Simulation summary

SrZrN2 (space group No. 166), +1.2% biaxial strain in the (0001) plane / MACE-MPA-0 (machine-learned potential) / energy relative to the unstrained structure: 4.545 meV/atom / average in-plane normal stress (+ tensile, − compressive): 4.021 GPa
cubic ceric oxide, +3% shear strain between [001] and [110] / r2SCAN+D3(BJ) / energy relative to the unstrained structure: 2.150 meV/atom / tangential stress: 1.731 GPa
Ti2InC MAX phase, +2.4% biaxial strain in the (10-10) plane / PET-OMat-S (machine-learned potential) / energy relative to the unstrained structure: 13.67 meV/atom / average in-plane normal stress (+ tensile, − compressive): 5.795 GPa
Pd2In3 (space group P-3m1), +2.4% uniaxial strain along [0001], other dimensions held / optB88-vdW (remark: doubtful) / energy relative to the unstrained structure: 4.935 meV/atom
K3ZnF6 (space group P-1), +3% biaxial strain in the (001) plane / PET-MAD-S 1.6 (machine-learned potential) / energy relative to the unstrained structure: 1.828 meV/atom / average in-plane normal stress (+ tensile, − compressive): 0.805 GPa
Mg2LaZn2 (space group I4/mmm), -3% biaxial strain in the (110) plane / vdW-DF2 (remark: doubtful) / energy relative to the unstrained structure: 12.17 meV/atom
Zn2SSe (space group I-42d), -1% biaxial strain in the (110) plane / MACE-MPA-0 (machine-learned potential) / energy relative to the unstrained structure: 1.662 meV/atom / average in-plane normal stress (+ tensile, − compressive): -1.222 GPa
In4BAs2PSb2 (space group No. 8), -2.4% biaxial strain in the (001) plane / MACE-MPA-0 (machine-learned potential) / energy relative to the unstrained structure: 7.135 meV/atom / average in-plane normal stress (+ tensile, − compressive): -1.718 GPa
Mg3Zn3S2Te3Se (space group No. 8), -2% uniaxial strain along [010] / GAM / energy relative to the unstrained structure: 2.106 meV/atom / uniaxial stress (tension positive): -1.163 GPa
BeZnTe2 (space group No. 160), +2.4% biaxial strain in the (0001) plane, other dimensions held / mBEEF / energy relative to the unstrained structure: 13.47 meV/atom / average in-plane normal stress (+ tensile, − compressive): 2.485 GPa
LiInTe2 (lithium indium ditelluride) (space group No. 164), +0.75% uniaxial strain along [11-20] / DFT (LDA) / energy relative to the unstrained structure: 0.196 meV/atom / uniaxial stress (tension positive): 0.400 GPa
Cu3PS4 (copper(I) tetrathiophosphate) (space group No. 31), -0.8% biaxial strain in the (001) plane / DFT-PBEsol / energy relative to the unstrained structure: 1.206 meV/atom / average in-plane normal stress (+ tensile, − compressive): -1.453 GPa